DFT results

Crystal & Space group & Case & Method & Plasma frequency of the Drude term [eV] \\
\hline
C$_2$N$_2$TaTi$_3$ & R$\bar{3}$m & - & r2SCAN+rVV10, from the optical spectrum & 6.71 \\
GaGe$_2$PtSr$_2$ & P$\bar{6}$m2 & wavelength: 633, thickness: 10 & r2SCAN+rVV10, from the optical spectrum & 3.63 \\
HgPt$_2$Se$_3$ & P$\bar{3}$m1 & - & r2SCAN, from the optical spectrum & 1.73 \\
Al$_3$Au$_2$Ga & R3m & - & r2SCAN, from the optical spectrum & 7.67 \\